Crystal; Symmetry; Case; Functional; Remark; Result
single gas-phase pair of neutral Ga and Rh atoms; -; lowest electronic state found, head-on collision, by centre-of-mass energy; scalar-relativistic CCSD(T); not checked against measurements; "minimum approach distance at an energy of 1 eV 1.730 Å; minimum approach distance at an energy of 3 eV 1.662 Å; minimum approach distance at an energy of 10 eV 1.518 Å; minimum approach distance at an energy of 30 eV 1.329 Å; minimum approach distance at an energy of 100 eV 1.084 Å; minimum approach distance at an energy of 300 eV 0.847 Å"
B2 Li2 Rh3; Pbam, #55; r2SCAN structure, axes c < a < b; PBEsol + Boltzmann transport with a constant mean free path; "the same calculation in r2SCAN missed its lab check; the mean Hall coefficient's sign depends on the scattering that is assumed"; "initial slope dρ_H/dB of the ordinary Hall resistivity for B ∥ a at 295 K (negative if electron-like) 4.96 ×10⁻¹⁰ m³/C; ordinary Hall effect (OHE) coefficient in a weak b-axis magnetic field at 295 K (negative for electrons) 4.03 ×10⁻¹⁰ m³/C; R_H (ordinary, B → 0, B ∥ c, T = 295 K, negative if electron-like) -9.07 ×10⁻¹⁰ m³/C; orientation-averaged normal Hall coefficient at 295 K (low field, negative for n-type conduction) -0.029 ×10⁻¹⁰ m³/C"
beta-Si3N4; P63/m; Au on Si's site, net spin 1 μB at charge 0 and 0 μB at charge -1; HSE; the spin is unsure; "(0/1-) charge transition level above the VBM 1.25 eV; (0/1-) charge transition level below the CBM 4.52 eV"
SiH2OH(a) → SiH2(a) + OH(a) on the ruthenium (0001) surface; -; -; rev-vdW-DF2; the barrier may be far too high, as the path may not begin at the reactant's lowest pose; "O-Si separation at the saddle point for the dissociating bond 2.73 Å; TS imaginary mode frequency with a frozen slab (absolute value) 77 cm⁻¹; net QTAIM charge on the adsorbate in the transition state -0.09 e; ZPE correction to E_a,fwd 0.01 eV"
tantalum; Im-3m, #229; germanium replacing tantalum at the pure edge (1/2)⟨111⟩ dislocation, Burgers vector 1/2⟨111⟩, line along ⟨112⟩, glide plane (110), one defect per 8.0 Å of line; GGA-PBEsol; the same calculation in r2SCAN missed its lab check; defect–dislocation interaction energy, with attraction counted as positive 0.82 eV
IGZO; P2/m, #10; complex formed by a Mg-on-Zn substitution and F in an interstitial position (Mg_Zn–F_i), Ga and Zn ordered in rows, charge 0, spin 1/2, about C1 symmetry, nucleus: Ga with 4 O at 1.81 to 1.86 Å, 1.81 Å from the atom with the most spin; r2SCAN on HSE06 geometries; "a lower, rearranged state exists; the isotropic part lacks core polarization; in a test radical the isotropic part was over 25% off the all-electron value"; "isotropic hf interaction constant a of ⁶⁹Ga -77.3 MHz; ⁶⁹Ga anisotropic hyperfine parameter b (A∥ = a + 2b) 0.13 MHz"
bare CoSi2(111) slab whose topmost trilayer is Si–Co–Si; -; Zr atom (bonded to 3 N and 5 C) of intact adsorbed ZrCp(NMe2)3, coverage 0.91 per nm²; RPBE ΔSCF on r2SCAN+rVV10 geometries; "its lab check passed, but had no case like this; its calibration, in a metal, may not carry over; less sure for a transition metal in a compound"; Zr 3d5/2 binding energy (referenced to the Fermi level, calibrated to one measured line) 180.92 eV
gas-phase protolysis Ru(EtCp)2 + HI → Ru(EtCp)I + EtCpH; -; EtCpH: 1-ethylcyclopentadiene; PW6B95-D3(BJ)//ωB97X-D3(BJ); "the same calculation in ωB97M-V missed its lab check on activation energies; the saddle lies below the separated products"; Δ‡H at 298 K (singlet PES, referenced to separated reactants) 97.4 kJ mol⁻¹
gaseous Ga(NMe2)2; -; name: bis(dimethylamido)gallium; binary-encounter-Bethe (BEB) theory on Hartree-Fock orbitals with an ωB97M-V threshold; not checked against measurements; "electron-impact total ionization cross section (TICS) at 8 eV 0.0932 Å²; electron-impact total ionization cross section (TICS) at 10 eV 0.560 Å²; electron-impact total ionization cross section (TICS) at 12 eV 1.37 Å²; electron-impact total ionization cross section (TICS) at 15 eV 2.90 Å²; electron-impact total ionization cross section (TICS) at 20 eV 6.70 Å²; electron-impact total ionization cross section (TICS) at 30 eV 12.4 Å²"
an extra In atom in hydrogenated amorphous silicon nitride (SiN:H) with 20% H; -; charge +1, mean over cells; r2SCAN+rVV10 on r2SCAN geometries; "not checked against measurements; the glass is a bond-switching model; the guest binds to a flaw of the glass in some cells"; ΔE‡ for 10 Å migration from the lowest-energy site 2.41 eV
amorphous SiOₓ with x = 1.75 (modelled as Si40O70); -; reaction Si-O + H2O → Si-OH + H-O of one molecule with one Si-O bond, lowest found in a search over such bonds; rev-vdW-DF2 on r2SCAN+rVV10 geometries; "the same calculation in r2SCAN+rVV10 missed its lab check on reaction energies; the glass is a bond-switching model"; net reaction energy E_rxn (reference: molecule in vacuum and empty glass matrix, negative values favorable) -0.49 eV
wurtzite ZnO; P63mc; Sn on Zn's site next to interstitial H, charge +1, Cs symmetry, local vibrational mode: the 2nd highest of 4, a bend or wag of H across its bond to O; r²SCAN; -; "H→D isotope shift of the defect's harmonic vibrational frequency -235.4 cm⁻¹; ν(H)/ν(D) (harmonic, H → D at the defect) 1.350; harmonic wavenumber shift Δν for ¹⁸O-for-¹⁶O substitution at one oxygen atom 0.97 Å from the defect's hydrogen -2.3 cm⁻¹"
gas-phase reaction Hf(NHtBu)(NMe2)3 → Hf(NMe2)3 + NHtBu; -; -; CCSD(T)//PBE0-D3(BJ); not checked against measurements; bond-breaking enthalpy at 298 K 427.9 kJ mol⁻¹
copper; Fm-3m, #225; C-N interstitial pair, 108-site supercell; r²SCAN; not checked against measurements; binding energy of the lowest-energy configuration found (positive = attractive) 0.141 eV
bare, unpassivated (110) RuAl; -; "N atom (in C8H24N4Ta; bonded to 2 C and Ta; N-C 1.45 Å, N-Ta 2.04 Å) of reacted Ta(NMe2)5 (split into C8H24N4Ta (on Al and Ru), C2H5N (on Al and Ru) and H (on Ru)), coverage 1.00 per nm²"; r2SCAN on r2SCAN+rVV10 geometries; other products may be lower; atoms-in-molecules (AIM) charge on N in the ground state -1.27 e
F on O's site in amorphous In-Ga-Zn oxide (In:Ga:Zn = 3:2:1); -; charge +1, as a fluoride ion, with F bonded to Ga at 1.91 Å, In at 2.14 Å; r²SCAN; a learned potential made the glass; "highest harmonic LVM wavenumber of the defect in a rigid host 405 cm⁻¹; net charge on that F (Bader partitioning) -0.76 e"
single gas-phase pair of neutral Al and Si atoms; -; lowest electronic state found, relative to the separate atoms; scalar-relativistic PBE0; not checked against measurements; "E_int at R = 1.5 Å 7.332 eV; E_int at R = 1.6 Å 4.230 eV; E_int at R = 1.8 Å 0.512 eV; E_int at R = 2 Å -1.514 eV; E_int at R = 2.2 Å -2.404 eV"
α-cristobalite SiO2(101) with 4.9 F atoms per nm²; -; reaction Si* + F* + HNMe2(g) → Si(NMe2)* + HF(g) at a top Si atom (originally bonded to 3 O and 1 F), 1.63 nm² cell; HSE06-D3(BJ)//r2SCAN+rVV10; not checked against measurements; reaction energy of the ligand's uptake 0.57 eV
lithium monoboride; P63/mmc, #194; -; r²SCAN; "not checked against measurements; the lattice has imaginary phonons at 295 K in one or more functionals"; "contribution of open sheets to the total Fermi surface area 66 %; closed hole pocket share of the Fermi surface area 34 %"
niobium trialuminide; I4/mmm, #139; (1 0 1)-oriented surface, outer planes as cut: Nb/Al/Al/Al at depths of 0.0/0.9/1.8/2.6 Å, axes: 3.8 × 3.8 × 8.6 Å; r2SCAN+rVV10//rev-vdW-DF2; not checked against measurements; E_vac − E_F 3.33 eV
diamond cubic silicon; -; In at a substitutional site (InSi), charge 0, spin 1/2, about Cs symmetry, nucleus: Si with 4 Si at 2.34 to 2.36 Å, 6.16 Å from the atom with the most spin; r2SCAN on HSE06 geometries; the cell is far too small for this state; spin-up minus spin-down electron count in the atom's Voronoi cell 0.017 electrons
gallium arsenide; F-43m, #216; in tension along [100], other stresses relaxed; RPBE; not checked against measurements; engineering strain at the peak of the tensile stress–strain curve 30 %
OH-terminated 4H-SiC(0001) (one OH per surface Si atom); -; band of the O-H stretch of hydrogen-bonded OH bonded to Si (12 modes per cell), 1.0 nm² cell; rev-vdW-DF2; "not checked against measurements; an idealized termination"; surface-normal component of the infrared intensity per cell 110 km/mol
cobalt; P63/mmc, #194; random distribution of P on the Co sublattice, 3.1 per 100 lattice sites, begun with parallel moments; GGA-PBEsol; -; g(E_F), electronic density of states per atom at the Fermi level 0.86 states/(eV atom)